First-principles data

[DFT (r2SCAN)] polar orthorhombic (Pca21) ZrO2 with Ce on 6.25% of the cation sites, (111) film at -3% biaxial strain, one quasi-random Zr30Ce2O64 cell, single domain, axis 1 the long one and 3 along the polarization as counted from fluorite (remark: not checked against measurements): substrate-clamped piezoelectric constant d33,f in the out-of-plane direction = -7.49 pm/V
[CCSD(T)//ωB97X-D3(BJ)] the gas-phase dissociative ionization e⁻ + ZrF(NMe2) → Zr(NMe2) + F⁺ + 2 e⁻ (remark: not checked against measurements; a ground state's spin is unsure): thermochemical threshold at 0 K = 23.87 eV
[HSE06-D3(BJ)//r2SCAN+rVV10] fluorinated bixbyite In2O3(111), with 3.4 F per nm², reaction In(HCOO)3* → In vacancy + In(HCOO)3(g) at a top In atom (originally bonded to 3 O and 3 F), 1.78 nm² cell (remark: not checked against measurements; a state may be metastable): desorption energy of the volatile etch product = 4.99 eV
[r2SCAN with HSE06 band edges] ferroelectric LiTaO3 in R3c, interstitial Si (remark: a lower state may be missing; the guest may have taken a host atom's site; a charge may not be stable; the host's gap is unsure): (2+/4+) level relative to the valence band maximum = 4.23 eV, (2+/4+) level's depth below the conduction band minimum = 1.21 eV
[rev-vdW-DF2] elementary step CH3NHC* + * → CH3NC* + H* on Ir(111) (remark: this method missed its lab check): forward barrier Ea,fwd, referenced to the adsorbed reactant = 1.28 eV
[PBEsol + defect scattering theory] TaSi2 in P6_222, #180, W dopant on a Ta site (remark: not checked against measurements): Δρ0,avg/c in the dilute limit = 13.6 μΩ cm per at.%
[DFT (r2SCAN)] amorphous phase of In-Ga-Zn-O with 1:3:2 cation stoichiometry, O atom (bonded to 1 In and 2 Ga; 3.21 Å from the defect) at interstitial H (charge -1; as a hydroxyl; nearest metals Zn at 2.4 Å, Zn at 2.5 Å, Ga at 2.5 Å, Zn at 2.8 Å and In at 3.1 Å) (remark: not checked against measurements; a learned potential made the glass; metals trap two of the electrons, and in HSE06 such forms are almost never as stable as charge +1; includes a lasting rearrangement of the glass; without the cell's charged background, about 0.2 eV higher per unit of positive charge; with the core hole its sign may differ): initial-state ΔBE(O 1s) vs. the O mean in the defect-free film = -0.30 eV, initial-state chemical shift of the O 1s XPS binding energy from the same atom's defect-free value = -0.23 eV
[DFT (PBEsol)] RuAl in Pm-3m, step along [1-11] on the (110) surface, unreconstructed, one layer high, from the vicinal (3 2 -1) surface with terraces 6.1 Å wide, for the Ru atom with 8 neighbours within 3.09 Å: outward displacement from the bulk position normal to the vicinal surface = -0.19 Å, mean bond strain with respect to the bulk crystal = -2.8 %, εd − EF (occupied states only) = -1.88 eV
[r2SCAN + transition-state theory with a kT/h prefactor] regular homopolar Ge-Ge bond near the GeO2/Ge(001) interface, 1.1 Å into the Ge from interface 1, total charge 0, reaction: among the atoms of Ge-Ge + NH3, a step that breaks Ge-Ge, Ge-Ge, Ge-N and N-H and forms Ge-H, Ge-N and Ge-H (remark: one path at one site in one model; a more direct path may be much lower; not checked against measurements): log10 of the ZPE-corrected forward rate constant in s⁻¹ at 125 °C = -24.0, log10 of the ZPE-corrected forward rate constant in s⁻¹ at 400 °C = -8.7, zero-point-corrected log10 of the reverse reaction rate in s⁻¹ at 125 °C = 6.8, zero-point-corrected log10 of the reverse reaction rate in s⁻¹ at 400 °C = 9.5
[B2GP-PLYP-D3(BJ)//ωB97X-D3(BJ)] gas-phase dissociative ionization e⁻ + GeCp(OH) → Ge(OH) + Cp⁺ + 2 e⁻ (remark: not checked against measurements): thermochemical threshold at 0 K = 11.11 eV
[LC-ωPBE-D3(BJ)/SMD//B3LYP-D4] oxidation of the Si-Si linkage in Si(OH)3-SiH3 (a molecular model of silicon) in aqueous media with H2O2 as the oxidant, 1 further explicit water, etchant at 1 mol/L, multistep oxidation (remark: this method missed its lab check): Gibbs free energy of activation ΔG‡ at 25 °C for the greatest climb from the reactants or any previously reached minimum = 117.3 kJ/mol, common logarithm of the transition-state theory (TST) rate per bond per second in 1 molar etchant at 25 °C = -7.8
[transition-state theory on HSE06-D3(BJ)//r2SCAN+rVV10] clean amorphous Al2O3, reaction SiMe3(NMe2) → SiC4H12N* + CH3* (SiMe3(NMe2) = (dimethylamino)trimethylsilane), 1.11 nm² cell, gas at 10 Pa (remark: r2SCAN+rVV10 missed its lab check on sticking probabilities; one patch of a glass that a learned potential made; with estimated vibrations): log10 of the net turnover frequency in s⁻¹ at 150 °C, neglecting competing reactions = 1.3, log10 of the net turnover frequency in s⁻¹ at 250 °C, neglecting competing reactions = 3.4, log10 of the net turnover frequency in s⁻¹ at 350 °C, neglecting competing reactions = 4.1, log10 of the net turnover frequency in s⁻¹ at 450 °C, neglecting competing reactions = 3.5
[DFT (r2SCAN)] one H substituting for O in amorphous In-Ga-Zn oxide (In:Ga:Zn = 3:2:1), charge -1, with H bonded to Ga at 1.57 Å, In at 2.27 Å, and 2.40 Å from the nearest O (remark: a learned potential made the glass; this method's wavenumbers just missed their lab check): wavenumber of the stiffest harmonic H mode = 1905 cm^-1, QTAIM charge of H = -0.46 e
[binary-encounter-Bethe (BEB) theory on Hartree-Fock orbitals with an ωB97M-V threshold] gaseous HfCl3(OCH2CF3), name: trichloro(2,2,2-trifluoroethoxo)hafnium (remark: not checked against measurements; Hartree-Fock's electronic state may differ from DFT's): 12 eV total electron ionisation (EI) cross-section = 0.0343 Å², 15 eV total electron ionisation (EI) cross-section = 1.15 Å², 20 eV total electron ionisation (EI) cross-section = 4.85 Å², 30 eV total electron ionisation (EI) cross-section = 10.9 Å², 50 eV total electron ionisation (EI) cross-section = 16.8 Å², 70 eV total electron ionisation (EI) cross-section = 18.7 Å²
[r2SCAN+rVV10] parallel bilayer of WS2 on MoS2 midway between AbA BcB and AbA CaC stacking, sites lettered from the bottom, anions in capitals, strained to a common lattice, in an applied vertical field D/ε0, positive upward, atoms held fixed (remark: not checked against measurements): total energy minus that of AbA BcB stacking in an applied vertical field of -2 V/nm = 14.15 meV per unit cell, total energy minus that of AbA BcB stacking in an applied vertical field of -1 V/nm = 13.92 meV per unit cell, total energy minus that of AbA BcB stacking in an applied vertical field of -0.4 V/nm = 13.78 meV per unit cell, total energy minus that of AbA BcB stacking in an applied vertical field of 0 V/nm = 13.68 meV per unit cell, total energy minus that of AbA BcB stacking in an applied vertical field of 0.4 V/nm = 13.58 meV per unit cell, total energy minus that of AbA BcB stacking in an applied vertical field of 1 V/nm = 13.44 meV per unit cell
[PBEsol ΔSCF on r2SCAN geometries] 4H-SiC in P63mc, B on Si's site next to interstitial O, 4H polytype, charge -1, on the Si site with 4 C at 1.89 to 1.90 Å, atom: B with 1 O at 1.43 Å and 3 C at 1.73 to 1.75 Å, part of the defect (remark: such values missed their lab check, which had only other elements): B 1s core-level binding energy shift relative to substitutional B on the Si site in charge state -1 = 0.25 eV
[scalar-relativistic Hartree-Fock] an isolated pair of neutral Zn and Ge atoms, lowest electronic state found, relative to the separate atoms (remark: not checked against measurements): interaction potential at an internuclear distance of 0.25 Å = 9824.8 eV, interaction potential at an internuclear distance of 0.3 Å = 6466.8 eV, interaction potential at an internuclear distance of 0.35 Å = 4299.2 eV, interaction potential at an internuclear distance of 0.4 Å = 2916.6 eV, interaction potential at an internuclear distance of 0.45 Å = 2059.2 eV, interaction potential at an internuclear distance of 0.5 Å = 1508.1 eV
[DFT-LDA] Y,Si-codoped polar orthorhombic (Pca2_1) ZrO2 with Y on 6.25% and Si on 3.12% of the cation sites and compensating vacancies on 1.56% of the O sites, stress-free, one quasi-random Zr29Y2SiO63 cell, uniform polarization reversal with oxygen crossing the cation planes, through Pbcm (remark: the same calculation in r2SCAN+rVV10 missed its lab check; real films switch at far lower fields): intrinsic Ec from the steepest slope of the path (forward) = 18.2 MV/cm, ideal coercive field from the steepest point of the switching energy profile, backward = 17.8 MV/cm
[harmonic transition-state theory on optB88-vdW//rev-vdW-DF2] decomposition of adsorbed CH3C to adsorbed CH3 and adsorbed atomic carbon on N/Ti-terminated TiN(100) (remark: the same calculation in rev-vdW-DF2 missed its lab check on barriers): log10(kf/s⁻¹) at 200 °C = -2.8, log10(kf/s⁻¹) at 300 °C = 0.0, log10(kf/s⁻¹) at 400 °C = 2.0, log10(k_rev/s⁻¹) at 300 °C, per site at unit coverages = 4.7
[rev-vdW-DF2] NH2/H-terminated AlN(10-10) (one NH2 on each surface Al, one H on each surface N), band of the rock of NH2 bonded to Al (mixed with the Al-N stretch of NH2 bonded to Al; motion of the slab's own bonds; 7 modes per cell) at the reacting site before the step N-H* + HfCl4 → N-HfCl3* + HCl, 0.9 nm² cell (remark: not checked against measurements): surface-normal component of the infrared intensity per cell = 69 km/mol
[LAK on r2SCAN geometries] amorphous phase of In-Ga-Zn-O with 2:1:2 cation stoichiometry, Zn atom (bonded to 5 O at 1.93 to 2.29 Å), defect-free, quenched sample 4 (remark: such values missed their lab check; a learned potential made the glass): ⁶⁷Zn NMR quadrupolar coupling parameter C_Q = 20.6 MHz
[rev-vdW-DF2] surface reaction CO(ads) → C(ads) + O(ads) on Rh(111) with CO preadsorbed at a coverage of 9.9 nm⁻², 1.01 nm² cell (remark: this method missed its lab check on clean surfaces' barriers): forward barrier Ea,fwd, referenced to the adsorbed reactant = 3.46 eV, Ea,rev (from separately adsorbed products) = 1.72 eV, apparent activation energy relative to the gas-phase reactant = 1.93 eV, transition-state energy relative to that on the clean surface, both referenced to the gas phase = 1.24 eV
[rev-vdW-DF2] reaction Ru(cymene)(chd)* + O* → Ru(cyclo[CH2CHCHCHCHCH])(cymene)* + OH* on Ru(10-15), chd: 1,3-cyclohexadiene, cymene: p-cymene (remark: the barrier may be far too high, as the path may not begin at the reactant's lowest pose): stretched C-H bond length in the TS geometry (bond breaking) = 1.42 Å, dTS(H-O), forming bond = 1.36 Å, abs(ν_imag) at the TS, rigid slab = 1434 cm^-1, q_Bader(ads) at the TS = -1.35 e, ZPE(TS) − ZPE(reactant state) = -0.16 eV
[DFT (r2SCAN)] monoclinic HfO2 in P21/c, interstitial O, charge +2 (remark: such values missed their lab check): initial-state shift in O 1s core-electron binding energy (ΔCEBE) from its perfect-crystal value, for a single atom 0.0 Å from the defect center = 6.15 eV, O 1s binding energy shift from the defect-free crystal in the initial-state approximation, for one atom 1.5 Å from the defect centre (lower value of 2 site types at this distance) = 3.73 eV, initial-state O 1s core-level shift (CLS, binding-energy scale) from pristine bulk for one atom in the shell 1.5 Å from the defect center, higher in value of the shell's 2 site classes = 3.84 eV, O 1s binding energy shift from the defect-free crystal in the initial-state approximation, for one atom 2.4 Å from the defect centre (lower value of 2 site types at this distance) = 0.39 eV, initial-state O 1s core-level shift (CLS, binding-energy scale) from pristine bulk for one atom in the shell 2.4 Å from the defect center, higher in value of the shell's 2 site classes = 0.47 eV, initial-state shift in O 1s core-electron binding energy (ΔCEBE) from its perfect-crystal value, for a single atom 2.6 Å from the defect center = 0.32 eV
[ωB97M-V//ωB97X-D3(BJ)] the gas-phase dissociative electron attachment e⁻ + GaCl2(OMe) → GaCl2 + OCH3⁻ (remark: not checked against measurements): thermochemical threshold at 0 K = 2.11 eV
[r2SCAN+rVV10] O-substituted wurtzite AlN (anion-site fraction 6.25%) with compensating cation vacancies (cation-site fraction 2.08%), stress-free, Al47N45O3 cell: average Born dynamical charge of Al transverse to the c axis = 2.53 e, average Born effective charge of Al along the c axis = 2.68 e, average Born dynamical charge of N transverse to the c axis = -2.51 e, average Born effective charge of N along the c axis = -2.63 e, average Born dynamical charge of O transverse to the c axis = -1.99 e, average Born effective charge of O along the c axis = -2.54 e
[ωB97X-D3(BJ)] the reactant complex of the gas-phase reaction Hf(CH3O)3Cp + Si(OH)(NH2)3 → Hf(OSi(NH2)3)(CH3O)2Cp + CH3OH, singlet; second reactant: a molecular model of a silanol on nitride; surface modeled: silicon nitride: S_rel (298 K, 1 bar, separated reactants as zero) = -225.1 J/(mol K), hafnium–nitrogen interatomic distance for the additional bond joining the reactants = 2.44 Å, Mayer bond order of the additional Hf–N bond between the two reactants = 0.34, total Hirshfeld charge of the reactant 1 fragment = -0.09 e
[LAK on r2SCAN geometries] reduced-density amorphous InGaZnO4 (ρ = 4.75 g cm⁻³), In atom (bonded to 6 O at 2.05 to 2.33 Å), defect-free, quenched sample 1 (remark: such values missed their lab check, which had only other elements; a learned potential made the glass): ¹¹⁵In nuclear quadrupole coupling constant (C_Q) = -240 MHz
[DFT (r2SCAN)] CuAl2 in I4/mcm, Ar migration by the interstitial mechanism, at the highest saddle for diffusion in three dimensions, Ar next to 4 Al and 2 Cu, host Al displaced off the lattice sites: closest Ar-Al contact = 2.32 Å, closest Ar-Cu contact = 2.50 Å, distance from Ar to the nearest ideal Al lattice site (vacant) = 1.36 Å, site-to-site distance d for the Ar jump = 2.45 Å
[PBE0-D3(BJ)] gaseous [AgMe]2: electric dipole moment = 4.93 D, HOMO energy, E_HOMO = -5.71 eV, computed HOMO-LUMO energy gap = 3.19 eV, ZPE correction to the electronic energy = 183.8 kJ/mol, entropy at 298 K and standard pressure = 394 J/(mol K), calculated harmonic wavenumber of the strongest IR absorption band = 656 cm^-1
[ωB97M-V/SMD//B3LYP-D4] the aqueous oxidation of the Si-H bond of Si(GeH3)F2-H (a cluster model of SiGe) by HO2⁻, 3 further explicit waters, etchant at 1 mol/L, multistep oxidation (remark: this method missed its lab check; the change with temperature is unreliable; probably too high, as this functional overestimates saddles with a long O-O bond): Gibbs free energy of activation ΔG‡ at 80 °C for the greatest climb from the reactants or any previously reached minimum = 76.3 kJ/mol, common logarithm of the transition-state theory (TST) rate per bond per second in 1 molar etchant at 80 °C = 1.6
[scalar-relativistic CCSD(T)] an isolated pair of neutral Li and Pt atoms, lowest electronic state found, relative to the separate atoms (remark: not checked against measurements): interaction potential at an internuclear distance of 0.4 Å = 727.2 eV, interaction potential at an internuclear distance of 0.45 Å = 519.4 eV, interaction potential at an internuclear distance of 0.5 Å = 378.1 eV, interaction potential at an internuclear distance of 0.6 Å = 210.8 eV